Computed values

| crystal | system | theory | remark | Gibbs free energy increase at 25 °C between the two points that define the ωB97M-V barrier [kJ mol⁻¹] |
|---|---|---|---|---|
| aqueous-phase hydrolysis of the Si-O linkage by water in the Si(OSiH3)F2-OSiH3 cluster representing SiO2 | no further explicit waters, etchant at 1 mol/L, direct path with no adduct | B3LYP-D4/C-PCM | this method missed its lab check | 136.7 |
| aqueous wet-etch step in which water breaks the Si-Cl bond of the post-halogen-etch silicon model cluster Si(SiH3)3-Cl | 1 further explicit water, in pure water, direct path with no adduct | B3LYP-D4/C-PCM | this method missed its lab check; rough, as its top isn't a saddle; a lower path may exist | 84.5 |
| Si–Si bond cleavage in the silicon cluster model SiF3-SiH3 by OH⁻ in the presence of N(CH3)4⁺ in aqueous solution | 3 further explicit waters, etchant at 1 mol/L, its parts already together, associative path | B3LYP-D4/C-PCM | this method missed its lab check | 92.3 |
| Si-O bond-breaking step in wet etching of Ti silicate by aqueous HF (cluster model Si(OH)3-OTi(OH)3) | 3 further explicit waters, etchant at 1 mol/L, associative path | B3LYP-D4/C-PCM | this method missed its lab check; the metal has fewer neighbors than in many solids, so may react far more easily than its film; the metal may hold too few waters; forms with a further bridge, which can be much lower, were left out | 47.2 |
| Si(CH2CH2CF3)(OH)2-OSiH3 cluster (modelling a low-k film or a silane monolayer) undergoing H3O⁺-assisted hydrolysis of its Si-O bond in water | 3 further explicit waters, etchant at 1 mol/L, associative path | B3LYP-D4/C-PCM | this method missed its lab check; probably too high, as the hydronium must stay beside the bond | 107.4 |
| B–N bond breaking in the BN model cluster B(NH2)2–NHB(NH2)2 by F⁻ in water | 3 further explicit waters, etchant at 1 mol/L, associative path | B3LYP-D4/C-PCM | this method missed its lab check | 126.0 |
| Si-Si bond oxidation by peracetic acid in water (Si cluster model Si(OH)3-Si(SiH3)3) | 3 further explicit waters, etchant at 1 mol/L, multistep oxidation | B3LYP-D4/C-PCM | this method missed its lab check | 69.2 |
| Si–Si scission by NH2O⁻(aq) at Si(OH)2-Si in a Si(100) cluster model (edge site, H-terminated Si10 cage) | 3 further explicit waters, etchant at 1 mol/L, associative path | B3LYP-D4/C-PCM | this method missed its lab check | 61.5 |
| Si–N bond-breaking reaction between NH3 and Si(NHSiH3)3-NH2 (silicon nitride in the cluster approximation) under aqueous conditions | 3 further explicit waters, etchant at 1 mol/L, associative path | B3LYP-D4/C-PCM | this method missed its lab check; ωB97M-V's Si-N barriers are far below those from measured etch rates | 84.0 |
| the aqueous cleavage of the Si-N bond of Si(NH2)2(OH)-NHSiH3 (a cluster model of silicon nitride) by OH⁻ | 4 further explicit waters, etchant at 1 mol/L, associative path | B3LYP-D4/C-PCM | this method missed its lab check; ωB97M-V's Si-N barriers are far below those from measured etch rates | 66.1 |
| the aqueous cleavage of the Si-N bond of SiCl(OH)2-NHSiH3 (a cluster model of nitride with leftover Cl) by H2PO4⁻ | 3 further explicit waters, etchant at 1 mol/L, associative path | B3LYP-D4/C-PCM | this method missed its lab check; ωB97M-V's Si-N barriers are far below those from measured etch rates | 14.7 |
| the aqueous cleavage of the Ge-Si bond of GeH(SiH3)2-SiH3 (a cluster model of SiGe) by NH2O⁻ | 3 further explicit waters, etchant at 1 mol/L, direct path with no adduct | B3LYP-D4/C-PCM | this method missed its lab check; ωB97M-V's barriers for Ge and SiGe are far above those from measured etch rates | 142.7 |
| bond-cleaving attack of HF, accompanied by HCl, on the Si–N bond of the Si3N4 cluster model SiH(OH)2-NHSiH3 in water | 3 further explicit waters, etchant at 1 mol/L, its parts already together, associative path | B3LYP-D4/C-PCM | this method missed its lab check; ωB97M-V's Si-N barriers are far below those from measured etch rates | 24.6 |
| aqueous silicon–hydrogen bond oxidation in the SiH2(SiH3)–H cluster model of Si with H2SO5 as the oxidizer | 3 further explicit waters, etchant at 1 mol/L, its parts already together, one-step oxidation | B3LYP-D4/C-PCM | this method missed its lab check; B3LYP-D4 and ωB97M-V disagree, so the saddle may be misplaced | 103.1 |
| the aqueous cleavage of the Ge-O bond of Ge(OH)3-OGe(OH)3 (a cluster model of GeO2) by HF | 6 further explicit waters, etchant at 1 mol/L, associative path | B3LYP-D4/C-PCM | this method missed its lab check | 6.7 |
| the aqueous cleavage of the Si-O bond of SiF-O at a bridgehead of the cage Si(OSiH2O)3SiH (a cluster model of SiO2) by F⁻ | 3 further explicit waters, etchant at 1 mol/L, associative path | B3LYP-D4/C-PCM | this method missed its lab check | 70.5 |